Simulation summary

compound & method & remark & result \\
\hline
V(110) on SrHfO3(001) (orthorhombic perovskite structure) & r²SCAN+rVV10 & this method failed a lab check: a work of adhesion's change between two substrates & ideal work of separation (W$_{sep}$) 2.46 J/m²; adhesion energy W$_{ad}$ (capped at twice the metal's surface energy) 2.46 J/m²; θ$_c$ 99 ° \\
Pm-3m ThTe(110) on I-42d MgGeAs2(100) & r²SCAN+rVV10 & this method failed a lab check: work of separation & separation work 1.66 J/m² \\